First-principles data

Within CHGNet 0.3.0+D3(BJ) (machine-learned potential), HfTi3O8 in C2/m (+2.4% shear strain between [001] and [010]) is found to have a ΔE vs. the undeformed cell of 1.760 meV atom⁻¹ and a stress in shear of 2.129 GPa.
Within DFT (PBE), SiO2 in Pna21 (+1.5% biaxial strain in the (001) plane) is found to have a ΔE vs. the undeformed cell of 1.008 meV atom⁻¹ and an avg. in-plane stress (+ = tension) of 0.775 GPa.
Within MACE-MPA-0 (machine-learned potential), GaInO3 in R3c, no. 161 (-1.5% biaxial strain in the (0001) plane) is found to have a ΔE vs. the undeformed cell of 5.928 meV atom⁻¹ and an avg. in-plane stress (+ = tension) of -5.627 GPa.
Within DFT (PBE), AlGaP2 in P-4m2, no. 115 (+1% biaxial strain in the (001) plane) is found to have a ΔE vs. the undeformed cell of 1.589 meV atom⁻¹ and an avg. in-plane stress (+ = tension) of 1.270 GPa.
cubic CsO4Cl in F-43m, no. 216 (+2.4% biaxial strain in the (001) plane) was studied in DFT-LDA, where its ΔE vs. the undeformed cell equals 2.441 meV atom⁻¹ and its avg. in-plane stress (+ = tension) equals 0.965 GPa.
InB2AlP4 in Amm2, no. 38 (+2% uniaxial strain along [001], other dimensions held) was studied in DFT (PBEsol), where its ΔE vs. the undeformed cell equals 4.532 meV atom⁻¹ and its uniaxial stress (tension positive) equals 4.306 GPa.
Within DFT (PBEsol), Li8GeO6 in R-3, no. 148 (+1.6% biaxial strain in the (0001) plane, other dimensions held) is found to have a ΔE vs. the undeformed cell of 2.677 meV atom⁻¹ and an avg. in-plane stress (+ = tension) of 3.972 GPa.
Within PBE+D3, a sheet of Sb2SeTe2 (-1.5% biaxial strain in its plane) is found to have a ΔE vs. the undeformed cell of 3.712 meV atom⁻¹ and a mean normal membrane stress (tension positive) of -1.323 N/m.
Within CHGNet 0.3.0 (machine-learned potential), C2Si in P3m1, no. 156 (-1.2% biaxial strain in the (0001) plane) is found to have a ΔE vs. the undeformed cell of 3.213 meV atom⁻¹ and an avg. in-plane stress (+ = tension) of -5.064 GPa.
In4PAs3 in Pmm2, no. 25 (+3.6% biaxial strain in the (001) plane) was studied in GFN1-xTB (tight binding), where its ΔE vs. the undeformed cell equals 10.47 meV atom⁻¹ and its avg. in-plane stress (+ = tension) equals 1.687 GPa.
Within CHGNet 0.3.0 (machine-learned potential), CdI2-type PdTe2 (+3.6% biaxial strain in the (0001) plane) is found to have a ΔE vs. the undeformed cell of 5.847 meV atom⁻¹ and an avg. in-plane stress (+ = tension) of 0.850 GPa.
Within DFT (PBE), Al2AsSb in R3m (-0.75% biaxial strain in the (0001) plane) is found to have a ΔE vs. the undeformed cell of 1.267 meV atom⁻¹ and an avg. in-plane stress (+ = tension) of -0.971 GPa.
Within GFN1-xTB (tight binding), B8N7P in Cm, no. 8 (+0.8% uniaxial strain along [100]) is found to have a ΔE vs. the undeformed cell of 0.999 meV atom⁻¹ and a uniaxial stress (tension positive) of 5.978 GPa.
La2Zr2O7 in Fd-3m (-2.4% uniaxial strain along [001]) was studied in PET-OMAD-S (machine-learned potential), where its ΔE vs. the undeformed cell equals 3.854 meV atom⁻¹ and its uniaxial stress (tension positive) equals -3.658 GPa.
Within DFT (PBE), HfWN2 in P-6 (-2.25% biaxial strain in the (0001) plane) (remark: doubtful) is found to have a ΔE vs. the undeformed cell of 23.62 meV atom⁻¹.
Within DFT (PBE), SnSi7C8 in P3m1, no. 156 (-1.5% uniaxial strain along [11-20]) is found to have a ΔE vs. the undeformed cell of 3.330 meV atom⁻¹ and a uniaxial stress (tension positive) of -6.351 GPa.
Within MACE-MPA-0 (machine-learned potential), Al3Ag2Co in P3m1, no. 156 (-1% uniaxial strain along [1-100]) is found to have a ΔE vs. the undeformed cell of 0.472 meV atom⁻¹ and a uniaxial stress (tension positive) of -1.000 GPa.
Ni6GeSi in P4/mmm (-2% biaxial strain in the (001) plane) was studied in DFT (PBEsol), where its ΔE vs. the undeformed cell equals 9.121 meV atom⁻¹ and its avg. in-plane stress (+ = tension) equals -7.283 GPa.
InGa3Al2N6 in Cm (+1% biaxial strain in the (001) plane) was studied in PET-OMAD-S (machine-learned potential), where its ΔE vs. the undeformed cell equals 2.689 meV atom⁻¹ and its avg. in-plane stress (+ = tension) equals 3.655 GPa.
Within PET-OMat-S (machine-learned potential), FeNi in P-6m2, no. 187 (+1.5% shear strain between [1-100] and [0001]) is found to have a ΔE vs. the undeformed cell of 0.525 meV atom⁻¹ and a stress in shear of 0.989 GPa.
Within PBE+D3(BJ), MoSnS4 in P-6m2, no. 187 (+0.75% biaxial strain in the (0001) plane) is found to have a ΔE vs. the undeformed cell of 1.478 meV atom⁻¹ and an avg. in-plane stress (+ = tension) of 1.740 GPa.
Within r2SCAN meta-GGA, HgZnSeTe in R3m (-2% biaxial strain in the (10-10) plane) is found to have a ΔE vs. the undeformed cell of 6.204 meV atom⁻¹ and an avg. in-plane stress (+ = tension) of -1.681 GPa.
Within DFT (PBE), cubic double perovskite Pb2CoTeO6 (+3% biaxial strain in the (001) plane, other dimensions held) (remark: not the ground state; doubtful) is found to have a ΔE vs. the undeformed cell of 15.14 meV atom⁻¹.
Within SevenNet-0 (machine-learned potential), MnFeCr4S8 in F-43m (-3% uniaxial strain along [110]) (remark: not the ground state) is found to have a ΔE vs. the undeformed cell of 3.259 meV atom⁻¹ and a uniaxial stress (tension positive) of -1.933 GPa.
Within CHGNet 0.3.0+D3(BJ) (machine-learned potential), Li4TaCo3O8 in R-3m (-3% uniaxial strain along [0001]) is found to have a ΔE vs. the undeformed cell of 2.452 meV atom⁻¹ and a uniaxial stress (tension positive) of -2.893 GPa.
Within DFT (PBEsol), MoWN2 in Pmc2_1, no. 26 (-1.6% biaxial strain in the (010) plane) (remark: doubtful) is found to have a ΔE vs. the undeformed cell of 12.20 meV atom⁻¹.
GaIn2As3 in Imm2, no. 44 (+1% biaxial strain in the (001) plane) was studied in DFT (PBE), where its ΔE vs. the undeformed cell equals 1.147 meV atom⁻¹ and its avg. in-plane stress (+ = tension) equals 0.738 GPa.
Within PET-OMAD-S+D3(BJ) (machine-learned potential), AlCl3 in C2/m, no. 12 (+1% uniaxial strain along [010]) is found to have a ΔE vs. the undeformed cell of 0.440 meV atom⁻¹ and a uniaxial stress (tension positive) of 0.673 GPa.
In3GaO6 in R32 (+2.25% biaxial strain in the (10-10) plane) was studied in PET-OMat-S (machine-learned potential), where its ΔE vs. the undeformed cell equals 9.176 meV atom⁻¹ and its avg. in-plane stress (+ = tension) equals 5.099 GPa.
Within CHGNet 0.3.0 (machine-learned potential), a sheet of Ge2SSe (+2% uniaxial strain in its plane, at right angles to a shortest lattice vector, other dimensions held) (remark: doubtful: it relaxed to a cell whose proportions differ from the given one's by over 8%) is found to have a ΔE vs. the undeformed cell of 0.442 meV atom⁻¹ and an in-plane uniaxial stress (+ tensile, − compressive) of 0.155 N/m.
Ni6CoMn in P4/mmm, no. 123 (+3% biaxial strain in the (001) plane) was studied in MACE-MPA-0 (machine-learned potential), where its ΔE vs. the undeformed cell equals 14.93 meV atom⁻¹ and its avg. in-plane stress (+ = tension) equals 6.471 GPa.
Within PBE+D3(BJ), 2H-SnS2 in P-3m1 (-2.4% biaxial strain in the (0001) plane) is found to have a ΔE vs. the undeformed cell of 12.87 meV atom⁻¹ and an avg. in-plane stress (+ = tension) of -3.911 GPa.